Simulation summary

formula; symmetry; theory; volume [Å³/atom]
Al1 O3 W1; R-3; r2SCAN meta-GGA; 9.6
Ti3GaO; Cmcm; r2SCAN meta-GGA; 13.4